First-principles data

compound & case & functional & remark & Bader net atomic charge of the reacting W at the saddle point [e] & Bader net atomic charge of the reacting C at the saddle point [e] & Bader net atomic charge of the reacting H at the saddle point [e] \\
\hline
bare W(110) & reaction Hf(NMe2)4 → C8H23HfN4* + H* (by C-H scission; Hf(NMe2)4 = tetrakis(dimethylamido)hafnium) at a full inhibitor layer of diethyl sulfide (bound by Et2S → C2H5S* + C2H5*; 2.7 per nm²), less one molecule per cell,, 1.48 nm² cell & r2SCAN+rVV10 & an unconfirmed saddle; the inhibitors move aside, over an unknown barrier & 0.26 & 0.21 & -0.22 \\